DFT results

According to r²SCAN, rhombohedral RhAgS$_2$ [R3m] has an electric field gradient V$_{zz}$ at Ag of -11.8 ×10²¹ V/m², an EFG asymmetry parameter η at the Ag site of 0.00, an electric field gradient V$_{zz}$ at Rh of 3.86 ×10²¹ V/m² and an EFG asymmetry parameter η at the Rh site of 0.00.
According to r²SCAN, Y2Pd2Al [C2/c] has a reflectance (λ = 450 nm) of 43 %, a reflectance (λ = 550 nm) of 59 %, a reflectance (λ = 633 nm) of 65 % and a reflectance (λ = 650 nm) of 66 %.
At the r²SCAN level, hexagonal In$_3$Ir$_2$Mg$_3$ [P$\bar{6}$2m] shows an incompressibility of 87 GPa.
At the r2SCAN+rVV10 level, monoclinic La$_4$SbTe$_2$S [P2/m] shows a worst-axis ρ$_{0λ}$ of 38.7 ×10⁻¹⁶ Ω m².